According to PBE, TaMoSSe3 (P3m1) (-0.5% biaxial strain in the (0001) plane) has a DOS within ~0.2 eV of EF of 0.440 states/eV per atom.

At the PW91 level, ordered ZrGa1.5Al1.5 (P-4m2) shows a DOS within ~0.2 eV of EF of 0.467 states/eV per atom.